Calculated properties

compound	space group	case	theory	remark	result
orthorhombic Zr3GeAs	No. 63	-	PET-OMAD-S (machine-learned potential)	without LO-TO splitting	maximum zone-center phonon frequency (no LO-TO splitting) 341 cm^-1
hexagonal LiSr2AgP2	No. 187	-	PBEsol	-	lowest q = 0 optical phonon frequency ν_opt (minus sign if imaginary) 92.03 cm^-1
Mn5Ir	Cmmm	-	MACE-MPA-0 (machine-learned potential)	-	enthalpy of formation -0.13 eV per atom
PdAgGa2	P4/mmm	-	HSE03	doubtful	average Fermi velocity 10.86 10⁵ m/s
orthorhombic BaSrAu3Ge4As	No. 25	-	SevenNet-0 (machine-learned potential)	-	volume 23.4 A^3/atom
Li2CdSiS3Te	Cm	-	PET-MAD-S 1.6 (machine-learned potential)	-	enthalpy of formation -1.01 eV per atom
hexagonal Ni3In2Bi	No. 191	ordered P6/mmm structure with 67% unlike-atom pairs	OFR2	doubtful: a label or description may not fit the structure that was computed	density of electronic states g(E) within roughly 0.4 eV on either side of the Fermi level 0.681 states/eV per atom
BaBF5	Pmn21	+1.5% biaxial strain in the (001) plane, other dimensions held	PET-OMat-S+D3(BJ) (machine-learned potential)	-	E(ε) − E(0) 1.994 meV/atom; average in-plane stress (tensile positive) 1.457 GPa